At the GGA-PBEsol level, a single Hf adatom at a close-packed step on the Nb(110) surface shows a nearest-neighbor Nb distance at the step foot of 2.70 Å, a Bader charge at the step's foot of 0.32 e and a magnitude of the Hirshfeld spin moment at the step's foot of 0.00 Bohr magnetons.